DFT results

When RbK2InCl6 [R3] is calculated with r²SCAN+rVV10, the ΔE_hull is 53 meV/atom, the atomisation energy per atom is 3.29 eV atom⁻¹ and the ρ_calc is 2.57 g cm⁻³.
When tetragonal O6RuSr2Ti [P4/mmm] is calculated with r2SCAN, the reflectance at 450 nm is 22 %, the reflectance at 550 nm is 22 %, the reflectance at 633 nm is 20 % and the reflectance at 650 nm is 19 %.
We ran HSE06 on trigonal InNiO6Pu [P-31c] and found that its largest absolute integrated magnetization in any Ni atomic sphere is 1.70 μ_B, its largest absolute integrated magnetization in any Pu atomic sphere is 1.38 μ_B and its largest absolute integrated magnetization in any O atomic sphere is 0.14 μ_B.
When monoclinic AcBa2O6Rh [C2/m] is calculated with r2SCAN, the net magnetic moment μ is 0.2 μB per atom.